DFT results

Task: estimate the PBEsol ΔSCF on r2SCAN+rVV10 geometries result for an O atom (in C7H6O; bonded to C, and to Si of the surface) of reacted benzaldehyde (inserted into a surface Si-O bond) on dried amorphous SiO2, with strained, exposed Si and 1.4 free OH per nm² (coverage 0.69 per nm²) (remark: its lab check passed, but had no case like this; one small patch, and a learned potential made the glass; the surface is metastable, as it has a lower form; other products may be lower).
Answer: O 1s core-level binding energy (CLBE, from the surface's pre-adsorption vacuum level, aligned to one measured peak) 538.04 eV and O 1s binding energy shift relative to the substrate peak -0.13 eV

Task: estimate the ωB97X-D3(BJ) result for the reactant complex of the gas-phase insertion WOF4 + SiCl2 → WO(SiCl2F)F3 (singlet).
Answer: W–F distance (bond broken in the reaction) 2.00 Å, W-F MBO (bond broken on reaction) 0.55, W-Si internuclear distance for the bond formed in going from reactants to products 3.37 Å, MBO of the W–Si bond that forms in the reaction 0.00, Si-F internuclear distance for the bond formed in going from reactants to products 1.96 Å and MBO of the Si–F bond that forms in the reaction 0.43